Simulation summary

* LaOI/CdI2 heterobilayer: r2SCAN+rVV10 areal binding energy 9.27 meV/Å^2, separation between the two sheets 3.86 angstrom, interface dipole -0.00676 eV
* SnS/ZrSSe heterobilayer: r2SCAN+rVV10 areal binding energy 18.0 meV/Å^2, separation between the two sheets 3.28 angstrom, interface dipole -0.355 eV
* CaI2/SnSe2 heterobilayer: r2SCAN+rVV10 areal binding energy 9.44 meV/Å^2, separation between the two sheets 3.70 angstrom, interface dipole -0.0710 eV
* InSe/HfS2 heterobilayer: r2SCAN+rVV10 areal binding energy 12.7 meV/Å^2, separation between the two sheets 3.38 angstrom, interface dipole -0.0546 eV
* PdSe2/MoO3 heterobilayer: r2SCAN+rVV10 (remark: unreliable, as it has next to no gap) areal binding energy 11.9 meV/Å^2, separation between the two sheets 2.85 angstrom, interface dipole -1.35 eV
* MoTe2/PbBi2Te4 heterobilayer: r2SCAN+rVV10 (remark: unreliable, as it has next to no gap) areal binding energy 15.3 meV/Å^2, separation between the two sheets 3.82 angstrom, interface dipole -0.0913 eV
* MoTeS/PdSe2 heterobilayer: r2SCAN+rVV10 areal binding energy 16.3 meV/Å^2, separation between the two sheets 3.21 angstrom, interface dipole 0.101 eV
* ZrSeS/PdSe2 heterobilayer: r2SCAN+rVV10 areal binding energy 13.9 meV/Å^2, separation between the two sheets 3.23 angstrom, interface dipole 0.100 eV
* PbO/In2Se3-tet heterobilayer: r2SCAN+rVV10 areal binding energy 10.5 meV/Å^2, separation between the two sheets 3.68 angstrom, interface dipole -0.148 eV
* HfS3 on SnS: r2SCAN+rVV10 areal binding energy 16.9 meV/Å^2, separation between the two sheets 3.42 angstrom, interface dipole 0.0474 eV
* MoTeS/MoSeTe heterobilayer: r2SCAN+rVV10 (remark: unreliable, as it has next to no gap) areal binding energy 18.2 meV/Å^2, separation between the two sheets 3.59 angstrom, interface dipole 0.237 eV
* ZrS2/MoSSe heterobilayer: r2SCAN+rVV10 areal binding energy 15.7 meV/Å^2, separation between the two sheets 3.43 angstrom, interface dipole 0.0973 eV